Simulation summary

At the r²SCAN level, Rb2CoRh2S4 (space group Fmmm) shows a V_zz(Rb) of -2.61 ×10²¹ V/m², a η of the EFG at Rb of 0.41, a Rb quadrupolar coupling constant C_Q (absolute value) of 8.41 MHz, a highest pure quadrupole resonance frequency of rubidium of 4.32 MHz, a V_zz(Co) of 5.09 ×10²¹ V/m² and a η of the EFG at Co of 0.21.

According to r²SCAN, Zr4NbIn3 (space group I4/mcm) has a V_zz(Zr) of 1.86 ×10²¹ V/m², a η of the EFG at Zr of 0.45, a Zr quadrupolar coupling constant C_Q (absolute value) of 7.89 MHz, a highest pure quadrupole resonance frequency of zirconium of 2.28 MHz, a V_zz(Nb) of 3.13 ×10²¹ V/m² and a η of the EFG at Nb of 0.00.

According to r²SCAN, ScCo2As2 (space group P4/nmm) has a V_zz(Sc) of -0.01 ×10²¹ V/m².

At the r²SCAN+rVV10 level, CsEuBr3 (space group Pnma) shows a V_zz(Cs) of 2.50 ×10²¹ V/m², a η of the EFG at Cs of 0.56, a Cs quadrupolar coupling constant C_Q (absolute value) of 0.207 MHz, a highest pure quadrupole resonance frequency of cesium of 0.043 MHz, a V_zz(Eu) of -1.18 ×10²¹ V/m² and a η of the EFG at Eu of 0.83.

According to r²SCAN+rVV10, Sc2VTe4 (space group Cm) has a V_zz(V) of -0.70 ×10²¹ V/m², a η of the EFG at V of 0.52, a V quadrupolar coupling constant C_Q (absolute value) of 0.882 MHz and a highest pure quadrupole resonance frequency of vanadium of 0.184 MHz.

At the r²SCAN+U level, RbCeSn2Br8 (space group P-1) shows a V_zz(Rb) of -3.02 ×10²¹ V/m², a η of the EFG at Rb of 0.20, a Rb quadrupolar coupling constant C_Q (absolute value) of 9.76 MHz, a highest pure quadrupole resonance frequency of rubidium of 4.91 MHz, a V_zz(Sn) of -12.7 ×10²¹ V/m² and a η of the EFG at Sn of 0.24.

At the r²SCAN level, ThRe4P2 (space group Cmmm) shows a V_zz(Th) of -21.7 ×10²¹ V/m², a η of the EFG at Th of 0.28, a Th quadrupolar coupling constant C_Q (absolute value) of 1632 MHz, a highest pure quadrupole resonance frequency of thorium of 482 MHz, a V_zz(P) of 5.89 ×10²¹ V/m² and a η of the EFG at P of 0.30.

At the r²SCAN level, Rh5GaSn2 (space group Pbam) shows a V_zz(Ga) of 4.93 ×10²¹ V/m², a η of the EFG at Ga of 0.35, a Ga quadrupolar coupling constant C_Q (absolute value) of 20.4 MHz, a highest pure quadrupole resonance frequency of gallium of 10.4 MHz, a V_zz(Sn) of 8.20 ×10²¹ V/m² and a η of the EFG at Sn of 0.42.

At the r²SCAN level, Sc4CBi2N (space group P-3m1) shows a V_zz(N) of -0.08 ×10²¹ V/m², a η of the EFG at N of 0.00, a N quadrupolar coupling constant C_Q (absolute value) of 0.037 MHz and a highest pure quadrupole resonance frequency of nitrogen of 0.028 MHz.

At the r²SCAN level, RhPdSn2 (space group Pmc2_1) shows a V_zz(Rh) of 2.95 ×10²¹ V/m², a η of the EFG at Rh of 0.38, a V_zz(Pd) of 3.73 ×10²¹ V/m², a η of the EFG at Pd of 0.84, a Pd quadrupolar coupling constant C_Q (absolute value) of 59.5 MHz and a highest pure quadrupole resonance frequency of palladium of 16.1 MHz.

At the r²SCAN+U level, AgCo(SeO4)2 (space group C2/m) shows a V_zz(Se) of -0.47 ×10²¹ V/m² and a η of the EFG at Se of 0.22.

At the r²SCAN level, HfCu3 (space group Pmmn) shows a V_zz(Hf) of 11.6 ×10²¹ V/m², a η of the EFG at Hf of 0.73, a Hf quadrupolar coupling constant C_Q (absolute value) of 949 MHz and a highest pure quadrupole resonance frequency of hafnium of 192 MHz.